First-principles data

Pt3 Rh1 in Pm-3m was studied in DFT (r2SCAN), where its absorption of a small sphere in water (400 to 700 nm) equals 9.7 μm²/μm³ and its absorption of a small sphere in water (700 to 1350 nm) equals 2.0 μm²/μm³.
Within DFT (r2SCAN), Y4MgRh5 in P4/mmm is found to have an absorption of a small sphere in water (400 to 700 nm) of 24 μm²/μm³ and an absorption of a small sphere in water (700 to 1350 nm) of 5.9 μm²/μm³.